Calculated properties

- Fe2Si (P-3m1): r2SCAN meta-GGA cell volume per atom 10.6 Å³/atom
- K₅Cu₇P₄ (P3̄m1): r2SCAN meta-GGA crystallographic density D_x 3.33 g cm⁻³, energy relative to competing phases 33 meV/atom, cohesive energy (E_coh) 3.15 eV per atom
- Li₂BaW₂O₈ (P321): an optimally tuned hybrid with spin-orbit coupling theoretical electronic band gap 8.29 eV
- CdSnSeCl2 (Cmcm): HSE06 hybrid DFT theoretical E_g^dir 3.08 eV
- CrCoAs (P6̄2m): r2SCAN meta-GGA theoretical electronic band gap 0.00 eV
- chalcopyrite TlAgS₂: HSE06 hybrid DFT magnetization M 0.00 μ_B/atom
- NaCuNiF₆ (R3): r2SCAN meta-GGA E_f -2.20 eV per atom
- scandium orthoarsenate (ScAsO₄) (I4₁/a): HSE06 hybrid DFT theoretical electronic band gap 5.61 eV